CaGeIrO6 (P312) by r²SCAN → density ρ 6.00 g cm⁻³, cohesive energy E_c 5.06 eV per atom